- cubic CoSi₂ (cobalt disilicide) (Fm-3m), additional atom of silver, Co-site kick-out, with the displaced Co kept in the cell: r2SCAN meta-GGA Bader charge of Ag -0.97 e, magnetic moment of Ag 0 μB, relaxation volume 14.4 Å³, shortest Ag-Si distance 2.49 Å
- cubic ZrC (zirconium monocarbide) (Fm-3m), Ag_C: r2SCAN meta-GGA Bader charge of Ag -0.86 e, magnetic moment of Ag 0 μB, relaxation volume 16.1 Å³, shortest Ag-Zr distance 2.60 Å, shortest Ag-C distance 3.33 Å
- an extra Ag atom in amorphous Ru46W28N26, relaxed from the largest voids, mean over sites: r2SCAN meta-GGA (remark: a learned potential made the glass) Bader charge of Ag (at rest) 0.04 e, Bader volume of Ag (at rest) 16.2 Å³, magnetic moment of Ag (at rest) 0 μB, distance from Ag to its nearest atom (at rest) 2.47 Å
- added Ag atom in a-SiOCN (11% H), in the -1 charge state, mean over the most stable site of each cell: r2SCAN meta-GGA (remark: the glass is a bond-switching model) Bader charge of Ag 0.13 e, net spin moment 0.0 μB
- cubic Nb (niobium metal) (Im-3m), vacancy-mediated Ag diffusion, substitutional on the Nb site, paired with V_Nb: r2SCAN meta-GGA Bader charge of Ag (at the transition state) -0.81 e, magnetic moment of Ag (at the transition state) 0 μB, relaxation volume (at the transition state) -7.5 Å³, shortest Ag-Nb distance (at the transition state) 2.85 Å